DFT results

formula & symmetry & method & result \\
\hline
Fe$_2$PdPtTe$_8$ & C2/m, No. 12 & SevenNet-0 (machine-learned potential) & bulk elastic modulus 44 GPa \\
Y$_3$AlO & R$\bar{3}$m, No. 166 & r2SCAN & density of states N(E) averaged over approximately E$_F$ ± 0.4 eV 0.584 states/eV per atom \\